First-principles data

Calculations on ScTbTe4Tl2 (space group P2/m) with r²SCAN+rVV10 yield a nearest neighbours (Sc–Te) of 2.97 Å, a nearest neighbours (Tb–Te) of 3.07 Å and a nearest neighbours (Tl–Te) of 3.37 Å.

With r2SCAN, we obtain for Ca2Ni3PtSi4 (space group P-4m2) a nearest neighbours (Ni–Si) of 2.32 Å, a nearest neighbours (Pt–Si) of 2.40 Å and a nearest neighbours (Ca–Ni) of 3.04 Å.

With r2SCAN, we obtain for Nd3Ru4Ge13 (space group Pm-3n) a nearest neighbours (Ru–Ge) of 2.49 Å, a nearest neighbours (Ge–Ge) of 2.66 Å and a nearest neighbours (Nd–Ru) of 3.21 Å.

Calculations on Li4Se4Sn (space group Pnma) with r2SCAN yield a nearest neighbours (Sn–Se) of 2.52 Å and a nearest neighbours (Li–Se) of 2.54 Å.